hydroxylated α-cristobalite SiO₂(101) with 4.9 single silanols per nm², reaction O-Co(acac)2* + H2O → O-Co(OH)(acac)* + Hacac (co-reactant's ligand exchange; following O-H* + Co(acac)3 → O-Co(acac)2* + Hacac; the grafted Co is bonded to one O and one OH of the surface), 1.63 nm² cell by r²SCAN+rVV10 → difference in zero-point energy between the transition state and the adsorbed state -0.06 eV
Ge(110) with a single hydrogen atom chemisorbed on each first-layer germanium atom, etch step (*Ge)(*GeH)2GeH + CF2(g) → (*Ge)(*GeH)GeH-CF2-*GeH (CF2 inserting into the Ge-Ge chain bond), 1.36 nm² cell by r²SCAN+rVV10 → change in zero-point energy from the adsorbed reactant to the transition state 0.03 eV, transition-state ZPVE relative to that of the separated reactants 0.05 eV, ZPE(adsorbed reactant state) − ZPE(separated reactants) 0.02 eV, ZPE correction to the reaction energy (separated reactants → product) 0.11 eV
Si(100)-(2×1), with one Cl on each dimer atom, etch step Cl2(g) → Cl (held as an anion, near the surface but with no covalent bond to it) + Cl (on the site's own Si and its neighbour Si), with the surface's Si-Si (the named bond) parted (the first reaction of Cl2 near the Si-Si dimer bond of (*Si)2(*SiCl)SiCl; biaxially strained by -2%), 1.14 nm² cell by r²SCAN+rVV10 → change in zero-point energy from the adsorbed reactant to the transition state -0.01 eV, transition-state ZPVE relative to that of the separated reactants 0.00 eV, ZPE(adsorbed reactant state) − ZPE(separated reactants) 0.01 eV, ZPE correction to the reaction energy (separated reactants → product) 0.03 eV